DFT results

zinc monoxide, Tc at the Zn position, charge +1, spin 2, about Cs symmetry, nucleus: Zn with 4 O at 1.95 to 2.01 Å, 3.06 Å from the atom with the most spin by PBEsol on HSE06 geometries (remark: the isotropic part lacks core polarization) -> isotropic ⁶⁷Zn hyperfine coupling a 6.33 MHz, axial ⁶⁷Zn hyperfine coupling b (A∥ = a + 2b) 0.12 MHz